Computed values

Task: estimate the DFT-r2SCAN result for YPd4Cu2Si (yttrium palladium copper silicide) [R-3m, No. 166] ((0001) biaxial strain, ε = +0.75%).
Answer: volume 15.3 Å³/atom

Task: estimate the PET-MAD-S 1.6 (machine-learned potential) result for NaFeAlH6 (sodium iron aluminum hydride) [P312, No. 149] ((0001) biaxial strain, ε = -1.5%).
Answer: volume 8.7 Å³/atom